Computed values

compound	case	functional	remark	result
hydroxylated (-111) surface of monoclinic HfO2 with terminal and bridging OH coverages of 2.3 and 2.3 nm⁻², respectively	reaction MoF6 → MoF5* + F*, surface cell area 1.31 nm², p = 10 Pa	transition-state theory on rev-vdW-DF2//r2SCAN+rVV10	this method missed its lab check on sticking probabilities; a higher saddle may lie on the way; an unconfirmed saddle; from a constrained structure, not a true saddle; includes a rearrangement of the surface; other bonds change too; the adsorbed and transition states count from slightly different forms of the surface; the adsorbed molecule has a nearly broken bond	common logarithm of the forward reaction rate coefficient (per second, from the adsorbed state) at 250 °C 6.5
clean TiN(100) surface	reaction Ru(cymene)(chd) → Ru(chd)* + cymene* (Ru(cymene)(chd) = (1,3-cyclohexadiene)(p-cymene)ruthenium) at a full inhibitor layer of aniline (bound by aniline → C6H6N* + ½ H2; 4.5 per nm²), less one molecule per cell,, slab cell with a surface area of 1.78 nm²	rev-vdW-DF2//r2SCAN+rVV10	not checked against measurements; from a constrained structure, not a true saddle; its electronic state is in doubt; the inhibitors move aside, over an unknown barrier	activation energy from the adsorbed state 5.60 eV